Calculated properties

HSE06+D3 predicts that C4H6O2 (Fdd2) (at 8 GPa) (remark: doubtful) has a hole effective mass (harmonic mean over directions) of 1.677 m_0.

HSE06 hybrid DFT predicts that trigonal Cd<sub>2</sub>Hg<sub>2</sub>STe<sub>3</sub> (P3m1) (remark: doubtful: the gap is so narrow that the bands may be inverted) has a hole effective mass (harmonic mean over directions) of 0.101 m_0.

TM gives trigonal CsSnSbBr<sub>6</sub> (P312) (remark: doubtful) a hole effective mass (harmonic mean over directions) of 7.521 m_0.

PBEsol+D3(BJ) predicts that monoclinic Cu<sub>2</sub>InAlO<sub>4</sub> (P2/m) (pressurized to 4.5 GPa) has a hole effective mass (harmonic mean over directions) of 1.043 m_0.